{"compound": "AgCaF4", "space_group": "#140", "method": "HSE06", "ΔEf [eV/atom]": -2.64}
{"compound": "TaFe2Cu2AgCs2Se8", "space_group": "#3", "method": "r2SCAN", "ΔEf [eV/atom]": -0.73}
{"compound": "MgCuCsF6", "space_group": "#8", "method": "r2SCAN+U", "ΔEf [eV/atom]": -2.74}
{"compound": "Zr2AlNi2N5", "space_group": "#6", "method": "r2SCAN", "ΔEf [eV/atom]": -1.05}
{"compound": "Mg2Rh2O5", "space_group": "Cmcm", "method": "r2SCAN", "ΔEf [eV/atom]": -1.74}
{"compound": "TaMg", "space_group": "#123", "method": "r2SCAN", "ΔEf [eV/atom]": 0.37}
{"compound": "RhCoFeSbAs4", "space_group": "#186", "method": "r2SCAN+rVV10", "ΔEf [eV/atom]": -0.03}
{"compound": "Cr2Ge3O10", "space_group": "Cm", "method": "r2SCAN+rVV10", "ΔEf [eV/atom]": -2.02}
{"compound": "CrSi3", "space_group": "#62", "method": "r2SCAN", "ΔEf [eV/atom]": 0.05}
{"compound": "V3AuO6", "space_group": "#10", "method": "r2SCAN+U", "ΔEf [eV/atom]": -2.09}
{"compound": "TeO3", "space_group": "R-3c", "method": "SCAN", "ΔEf [eV/atom]": -0.95, "measured": "formation enthalpy -348 kJ/mol (298 K)"}
{"compound": "Ga3Cu5Cr2", "space_group": "#12", "method": "r2SCAN", "ΔEf [eV/atom]": -0.07}